DFT results

r2SCAN+rVV10 gives an O atom (in C4H10AlO; bonded to C and Al, and to W of the surface) of reacted AlMe2(OiPr) (split into C4H10AlO (on W) and CH3 (on W)) on W(110) (clean surface) (θ = 0.88 nm⁻²) (remark: other products may be lower) a bond length O-C of 1.45 Å, a bond length O-Al of 1.82 Å, a bond length O-W (to the surface) of 2.13 Å and a height above the adsorbate-free surface's top heavy atom of 2.3 Å. r2SCAN-D4//ωB97X-D3(BJ) predicts that the gas-phase dissociative electron attachment e⁻ + W(CO)5(N2) → W(CO)5⁻ + N2 (remark: not checked against measurements) has a thermochemical threshold energy at 0 K of -1.26 eV. PBEsol predicts that the jump of one solute Zr atom into a neighboring Rh vacancy in metallic rhodium (Rh) (space group Fm-3m, cubic) (jump vector (0, 0.5, 0.5) in fractional coordinates, jump length 2.69 Å) (remark: not checked against measurements) has an energy barrier of 0.89 eV. PBE0-D3(BJ) on r2SCAN+rVV10 geometries predicts that the reaction B-N + H2O → B-OH + H-N of one molecule with one B-N bond in amorphous SiBCN with 8% H (modelled as Si28B24N54C8H10) (at one 1.49 Å bond picked as typical, with the attacked B bonded to 2 N and 1 C, and the leaving N to 1 B and 2 Si at angles of 104° and 129° to the bond) (remark: the glass is a bond-switching model; this glass's gap and easiest reactions may be those of defects) has a calculated gap of the cell at Γ (before the molecule comes) of 4.30 eV, a calculated gap of the cell at Γ (with the molecule beside it, before it reacts) of 4.29 eV, a calculated gap of the cell at Γ (at the transition state) of 4.28 eV and a calculated gap of the cell at Γ (in the product) of 4.31 eV. PBE0-D3(BJ)//ωB97X-D3(BJ) predicts that the gas-phase ion-pair formation e⁻ + Ru(CO)4(PMe3) → Ru(CO)3(PMe3)⁻ + CO⁺ + e⁻ (remark: not checked against measurements) has a thermochemical threshold energy at 0 K of 14.36 eV. r2SCAN+rVV10//rev-vdW-DF2 gives adsorbed F atom on RhAl(110) with mixed Al–Rh termination (remark: the same calculation in rev-vdW-DF2 missed its lab check on binding energies) a harmonic free energy of adsorption at 10 Pa (200 °C) of -3.61 eV, a harmonic free energy of adsorption at 10 Pa (300 °C) of -3.41 eV and a harmonic free energy of adsorption at 10 Pa (400 °C) of -3.22 eV. HSE06 predicts that a hydrogen interstitial defect (H_i) in A-lanthanum(III) oxide (charge-state-specific ground-state geometry) (remark: not checked against measurements) has a change in formation energy at a hydrostatic volume change of -1.5% (charge +1, Fermi level at the valence band top) of 66 meV, a change in formation energy at a hydrostatic volume change of +1.5% (charge +1, Fermi level at the valence band top) of -68 meV, a change in formation energy at -2% biaxial strain in the (001) plane (charge +1, Fermi level at the valence band top) of 194 meV, a change in formation energy at +2% biaxial strain in the (001) plane (charge +1, Fermi level at the valence band top) of -100 meV, a change in formation energy at -1% strain under uniaxial stress along [100] in the most favourable orientation (charge +1, Fermi level at the valence band top) of 32 meV and a change in formation energy at +1% strain under uniaxial stress along [100] in the most favourable orientation (charge +1, Fermi level at the valence band top) of -28 meV. LDA predicts that polar Pca2₁ Hf0.5Zr0.5O2 containing Sr on 3.12% of cation sites together with compensating O-site vacancies on 1.56% of O sites (zero stress, single Zr16Hf15SrO63 SQS, single domain, axis 1 ∥ long axis, axis 3 ∥ P (fluorite reference)) (remark: not checked against measurements) has a piezoelectric constant d33 of -3.1 pm/V, a piezoelectric constant d31 of -0.4 pm/V, a piezoelectric constant d32 of -3.0 pm/V, a piezoelectric constant d15 of -1.7 pm/V, a piezoelectric constant d24 of 7.7 pm/V and a piezoelectric constant d33,f of a clamped film (along c) of -4.33 pm/V. ωB97M-V//ωB97X-D3(BJ) gives the gas-phase dissociation SiH2(OEt) → SiH(OEt) + H (remark: not checked against measurements) a bond dissociation energy at 0 K of 2.17 eV. r2SCAN+rVV10 gives (1,5-cyclooctadiene)dimethylplatinum adsorbed on bare Cu(111) (coverage 1.14 per nm², intact) a net Bader charge on the adsorbate of -0.06 e and a work function change on adsorption of -1.58 eV. ωB97M-V//ωB97X-D3(BJ) predicts that the loss of Cl⁻ from HfCl4(C2H4) on gas-phase electron attachment to leave neutral HfCl3(C2H4) (remark: not checked against measurements) has a thermochemical threshold energy at 0 K of 0.59 eV. RPBE on r2SCAN geometries gives dissolved Pt in tungsten silicide (WSi2) (space group I4/mmm, tetragonal) (element-rich limits at μi = μi(pure element) or where a vacancy formation energy reaches zero, other compounds neglected) (remark: not checked against measurements; may not be converged with the cell's size; this route is in doubt) an equilibrium activation energy of diffusion as an interstitial, from its most stable site (W-rich) of 6.12 eV and an equilibrium activation energy of diffusion as an interstitial, from its most stable site (Si-rich) of 6.44 eV. harmonic transition-state theory on rev-vdW-DF2 gives the reaction SiClN(CH3)2* → SiN(CH3)2* + Cl* on Si/Ti-terminated Ti5Si3(0001) (remark: this method missed its lab check on barriers; the program warned about an electronic state) a log10 of the forward rate constant in s⁻¹ (200 °C) of 0.6, a log10 of the forward rate constant in s⁻¹ (300 °C) of 2.8, a log10 of the forward rate constant in s⁻¹ (400 °C) of 4.4 and a log10 of the backward rate constant in s⁻¹ (300 °C, per site at unit coverages) of -5.7. PBE0-D3(BJ)//ωB97X-D3(BJ) gives the electron-impact fragmentation of SiCl2BrI gas into the cation SiClBrI⁺ and the atomic anion Cl⁻ (remark: not checked against measurements) a thermochemical threshold energy at 0 K of 8.45 eV. r2SCAN predicts that an antimony-on-tin substitution (Sb_Sn) in rutile stannic oxide (q = +1) has a distance from Sb to O (the 6 nearest O) of 2.00 Å and a stretching force constant between Sb and O (the 6 nearest O) of 9.9 eV/Å². r2SCAN+rVV10 predicts that the reaction SiH3* → SiH2* + H* (decomposition of an adsorbed fragment; the group's H moves to a surface Ge atom that is three or more bonds from its site, and its Si atom bonds to a surface Ge atom that is two bonds from its site) at the two atoms of one dimer (Ge-SiH3 and Ge-H) on otherwise clean Si(001)-2×1, with its top layer of Ge (2.36 nm² cell) has a zero-point correction to the activation barrier of -0.08 eV. harmonic transition-state theory on optB88-vdW//rev-vdW-DF2 predicts that the Ti(NH)I2* + H* → Ti(NH)I* + HI* step on the (100) surface of TiN with mixed N/Ti termination (remark: the same calculation in rev-vdW-DF2 missed its lab check on barriers; only an estimate, as no saddle converged) has a log10 of the forward rate constant in s⁻¹ (200 °C, per site at unit coverages) of -8.9, a log10 of the forward rate constant in s⁻¹ (300 °C, per site at unit coverages) of -5.1, a log10 of the forward rate constant in s⁻¹ (400 °C, per site at unit coverages) of -2.3 and a log10 of the backward rate constant in s⁻¹ (300 °C, per site at unit coverages) of 12.8. r2SCAN+rVV10 predicts that layered hexagonal phase of AlN containing zinc at 4.17% and vanadium at 2.08% of the cation sites, constrained to stay flat (stress-free, Al45Zn2VN48 SQS supercell, one configuration) has an effective coordination number of Al of 4.6, a mean bond length of Al of 1.944 Å, an effective coordination number of Zn of 4.7, a mean bond length of Zn of 2.058 Å, an effective coordination number of V of 4.3 and a mean bond length of V of 1.877 Å. harmonic transition-state theory on RPBE//rev-vdW-DF2 predicts that the reaction Ir(EtCp)(cod)* → Ir(EtCp)* + cod* on Ir(111) (cod: 1,5-cyclooctadiene) (remark: DFT didn't follow the whole path) has a log10 of the backward rate constant in s⁻¹ (300 °C, per site at unit coverages) of -15.8 and a log10 of the reaction probability per collision from the gas (300 °C) of -27.4. HSE06-D3(BJ)//r2SCAN+rVV10 with a CCSD(T) cluster correction gives the etch step (*Si)2(*SiCl)SiCl + H2O(g) → (*Si)2(*SiCl)Si(OH) + HCl(g) (H2O replacing Cl) on dimerized Si(100)-(2×1) with one terminal Si-Cl bond per dimer atom (1.18 nm² supercell) (remark: r2SCAN+rVV10 missed its lab check on barriers) an activation barrier (from the adsorbed state) of 0.93 eV, a transition-state energy (relative to the separated reactants) of 0.64 eV, a reverse barrier (from the adsorbed products) of 0.41 eV and an overall barrier (largest rise from any state to a later one, desorption included) of 0.93 eV. HSE06 predicts that silicon substituted for carbon near the interface of SiO2 with the (11-20) face of 4H-SiC (distance to interface 2: 6.8 Å, within 4H-SiC, site coordination: 4 Si) (remark: one site in one model) has a net spin moment (charge state +1) of 1 μB, a length of the Si atom's shortest bond, to Si (charge state +1) of 2.163 Å, an intrinsic atomic orbital (IAO) charge of the Si atom (charge state +1) of -0.12 e and a largest Hirshfeld spin of one atom, on Si (charge state +1) of 0.23 μB. HSE06 + one-dimensional multiphonon theory predicts that N on O's site in monoclinic HfO2 (space group P21/c) (on the O site with 3 Hf neighbours at a mean 2.08 Å, net spin 0 μB at charge +3 and 1 μB at charge +2, in a metastable form at charge +2) (remark: one charge is never the lowest (negative U); a lower electronic state was found; the carrier changes its orbital on the way; one vibration describes it poorly; from an extrapolated curve; near or past the s-wave limit, so it only shows fast capture; such values missed their lab check badly, and real capture can be far faster) has a direct multiphonon capture cross-section at 300 K (electron capture at charge +3) of 7.3e-13 cm², a direct multiphonon capture cross-section at 150 K (electron capture at charge +3) of 1.6e-12 cm², a direct multiphonon capture cross-section at 450 K (electron capture at charge +3) of 4.3e-13 cm², a direct multiphonon capture coefficient at 300 K (electron capture at charge +3) of 6.8e-06 cm³/s and an activation energy of the capture cross-section near 300 K (electron capture at charge +3) of -0.03 eV. r2SCAN predicts that H interstitial in a W(110)/monoclinic HfO2(010)/W(110) stack (depth in electrode 3.8 Å (from interface 1), sheet density 9.4×10¹³ cm⁻²) (remark: one site in one model; only its sign was checked against measurements) has a shift of the electron barrier (positive if the effective work function rises) of -0.02 eV. RPBE//rev-vdW-DF2 gives N adatom layer on IrAl(110) terminated by both Al and Ir atoms (1.02 nm² surface supercell) (remark: not checked against measurements; the surface itself rearranges; lies above a mixture of thinner and denser layers in rev-vdW-DF2) a mean formation energy per adsorbate (7.8 per nm², against N2(g)) of 0.77 eV and a mean formation energy per adsorbate (9.8 per nm², against N2(g)) of 0.81 eV. ωB97X-D3(BJ) predicts that gaseous SiCl3(OSiMe3) (name: trichloro(trimethylsiloxy)silane) has a shortest Si-Cl distance (center to ligand) of 2.022 Å, a longest Si-Cl distance (center to ligand) of 2.034 Å, a Si-O distance (center to ligand) of 1.592 Å, a smallest Cl-Si-Cl angle (at the central atom) of 108 degrees, a largest Cl-Si-Cl angle (at the central atom) of 109 degrees and a smallest Cl-Si-O angle (at the central atom) of 110 degrees. r2SCAN gives the complex formed by a phosphorus-on-silicon substitution and an oxygen vacancy (P_Si–V_O) in α-quartz silicon dioxide (space group P3_221, trigonal) (total magnetic moment 0 μB for q = +3 and 1 μB for q = +2, metastable configuration at q = +3) (remark: the pair isn't bound at some charges; an unsure charge correction; one charge would lose its carrier to a band) a mass-weighted displacement ΔQ between the charge states (+3/+2) of 4.11 amu^½ Å and a largest displacement of an atom between the charge states (+3/+2) of 0.57 Å. r2SCAN + harmonic transition-state theory predicts that non-defect O atom near the interface of a-InGaZnO4 with an a-HfO2 overlayer (0.7 Å into the amorphous InGaZnO4 from interface 1, total charge +1, reaction: O-H → H on another O, sought towards the channel's middle) (remark: one path at one site in one model; only H's modes are counted; no tunnelling; not checked against measurements) has a kinetic isotope effect on the forward rate, hydrogen over deuterium (at 125 °C) of 2.9, a kinetic isotope effect on the forward rate, hydrogen over deuterium (at 400 °C) of 2.0, a kinetic isotope effect on the reverse rate, hydrogen over deuterium (at 125 °C) of 3.7 and a kinetic isotope effect on the reverse rate, hydrogen over deuterium (at 400 °C) of 2.4. transition-state theory with Eckart tunneling on ωB97M-V//ωB97X-D3(BJ) gives the gas-phase reaction Ru(dmbd)(CO)2 + SiH3NHSiH3 → RuH(N(SiH3)2)(dmbd)(CO)2 (second reactant: a molecular model of an imide bridge; surface modeled: silicon nitride; dmbd: 2,3-dimethylbutadiene) (remark: not checked against measurements) a log10 of the rate constant in cm³ molecule⁻¹ s⁻¹ (100 °C, high-pressure limit) of -24.0, a log10 of the rate constant in cm³ molecule⁻¹ s⁻¹ (200 °C, high-pressure limit) of -22.5, a log10 of the rate constant in cm³ molecule⁻¹ s⁻¹ (300 °C, high-pressure limit) of -21.4 and a log10 of the rate constant in cm³ molecule⁻¹ s⁻¹ (400 °C, high-pressure limit) of -20.6. PBE0-D3(BJ) predicts that gaseous CoEt(CO)4 has a dipole moment of 0.37 D, a HOMO energy of -7.38 eV, a calculated HOMO-LUMO gap of 6.49 eV, a zero-point energy of 262.4 kJ/mol, a standard entropy at 298 K of 465 J/(mol K) and a harmonic wavenumber of the strongest infrared band of 2121 cm-1. r2SCAN+rVV10 gives a Cl atom (bonded to Al) of gaseous chlorodiethylaluminium (AlEt2Cl) (single molecule in vacuum) a bond length Cl-Al of 2.11 Å. HSE06-D3(BJ)//r2SCAN+rVV10 gives the reaction Sn* + 4 F* + TMEDA(g) → Sn vacancy + SnF4(TMEDA)(g) (TMEDA = tetramethylethylenediamine) at a top Sn atom (originally bonded to 6 F) on SnF4(001) (1.65 nm² cell) (remark: not checked against measurements) an overall reaction energy per atom removed of 1.64 eV. r2SCAN+rVV10 predicts that w-AlN:La with La at 25% of cation sites, located in every other (0001) cation plane (no applied stress or strain, modeled with an Al36La12N48 cell) has a density of 4.492 g/cm³, an effective polar phonon frequency (perpendicular to c) of 469 cm-1 and an effective polar phonon frequency (along c) of 476 cm-1.